Computed values

crystal  space group  case  method  remark  result  measured
PtSnS₂Se₂  -  sheet  DFT-PBEsol  -  ionization potential 5.42 eV  -
TlWCs₂F₆  Fm3̄m, cubic  -  rev-vdW-DF2  -  N(E) within ~0.2 eV of EF 1.623 states/eV per atom  -
TaBiSr₂O₆  Pmm2, orthorhombic  at 2 gigapascals  DFT (LDA)  doubtful  hole effective mass mh* harmonically averaged over directions 1.127 m0  -
GdAs  Fm3̄m, cubic  -  LDA (VWN)  -  computed band gap 0.00 eV  -
FeNi5  P-3m1  -  DFT-r2SCAN  -  N(E) within ~0.2 eV of EF 1.171 states/eV per atom; spin polarisation near the Fermi level -75.89 %; highest spin magnetic moment among all atomic sites 3.056 Bohr magnetons  -
WSi₃O₈  C2, monoclinic  +2% [001] uniaxial strain  DFT-PBEsol  -  cell volume per atom 16.6 A^3/atom  -
cryolite-type YNa₃F₆  -  -  DFT-r2SCAN  -  mean bond length between the Y site and its 6 nearest neighbours 2.172 Å  -
ScLa₃O₆  R3, rhombohedral  -  PBE0  -  computed lowest direct band-gap energy E_dir 5.956 eV  -
AuAgTe  Cmcm, orthorhombic  -4.5% [001] uniaxial strain  DFT-PBEsol  -  energy relative to the unstrained structure 3.923 meV per atom; σ (uniaxial, tension positive) -1.169 GPa  -
HfTi4Se10  P-3m1  at 6 GPa  LDA (VWN)  -  N(E) within ~0.4 eV of EF 0.318 states/eV per atom  -
ordered Ta₀.₅Nb₀.₅N  P6̄m2, hexagonal  +2.4% [11̄00] uniaxial strain  WC  -  N(E) within ~0.2 eV of EF 0.077 states/eV per atom; energy relative to the unstrained structure 10.36 meV per atom; σ (uniaxial, tension positive) 12.80 GPa  -
VBiS₄  P2/m, monoclinic  (100) in-plane biaxial strain of +1%  DFT (LDA)  doubtful  highest spin magnetic moment among all atomic sites 0.001 Bohr magnetons  -
InZrBaSi₂  Cmmm, orthorhombic  -  PET-OMat-S (machine-learned potential)  -  cell volume per atom 24.8 A^3/atom  -
VAlBa₂O₆  Pmm2, orthorhombic  keeping the Ba₂FeVO₆ lattice  DFT-HSE06  -  computed lowest direct band-gap energy E_dir 2.317 eV  -
GaBP₂  P3m1, trigonal  -  DFT-PBEsol  -  enthalpy of formation -0.15 eV atom⁻¹  -
Zr₄CN₂  I4/mmm, tetragonal  -  DFT-PBEsol  doubtful  cell volume per atom 13.8 A^3/atom  -
Nb₂HfCN₂  P3m1, trigonal  -  MACE-MPA-0 (machine-learned potential)  -  bulk modulus 311 GPa  -
NbP  P6̄m2, hexagonal  (101̄0) in-plane biaxial strain of -2.25%  DFT-PBEsol  -  frequency of the lowest Γ-point optical mode (negative values denote imaginary frequencies) 370.7 1/cm  -
HfZrSe2Te2  -  sheet  AM05  -  WF 4.80 eV  -
GeSi4C5  I-4  -  DFT-HSE06  -  computed lowest direct band-gap energy E_dir 2.987 eV  -
MnCoNi2  R3m  -  DFT-PBEsol  -  N(E) within ~0.2 eV of EF 1.123 states/eV per atom; spin polarisation near the Fermi level -43.08 %; highest spin magnetic moment among all atomic sites 3.179 Bohr magnetons  -
ZnGeSi₂N₄  I4̄, tetragonal  -  PET-OMat-S (machine-learned potential)  without LO-TO splitting  highest Γ-point phonon frequency 860 1/cm  -
MgF2  Pa-3  -  PBE0  -  computed band gap 9.77 eV  MgF2 (P42/mnm): band gap = 12.0 eV
ZnPbO2  P4mm  -  rev-vdW-DF2  -  cell volume per atom 16.4 A^3/atom  -
Sc₂YB₃N₆  C2, monoclinic  -  PET-OMat-S (machine-learned potential)  without LO-TO splitting  highest Γ-point phonon frequency 1651 1/cm  -
Sc₂Ge₂Te₅  P3̄m1, trigonal  -  rVV10  doubtful: it includes the strain energy of another functional's geometry  enthalpy of formation -0.65 eV atom⁻¹  -
In₄N₃As  Pmm2, orthorhombic  -  PET-OMat-S (machine-learned potential)  -  cell volume per atom 18.8 A^3/atom  -
InAlP2  P3m1  +1% biaxial strain in the (0001) plane  DFT-PBE  -  lattice strain perpendicular to the (0001) planes -0.484 %  -
ordered Ga₀.₇₅Al₀.₂₅As  P3m1, trigonal  -  r²SCAN+D4  -  computed lowest direct band-gap energy E_dir 0.792 eV  Ga0.75Al0.25As (alloy, F-43m): band gap = 1.81 eV (film, 300 K, direct, reflectivity)
WSe₂  -  sheet, +2% equibiaxial in-plane strain  DFT-PBEsol  without LO-TO splitting  highest Γ-point phonon frequency 303 1/cm  -
SnTiS₄  I4̄, tetragonal  uniaxially strained by +3% along [001], zero transverse strain  GW (G₀W₀@PBE)  -  computed lowest direct band-gap energy E_dir 2.346 eV  -
Bi₂O₃  P3̄m1, trigonal  -  DFT-r2SCAN  -  enthalpy of formation -1.22 eV atom⁻¹  Bi2O3 (P21/c): formation enthalpy = -573.9 kJ/mol, or -1.19 eV/atom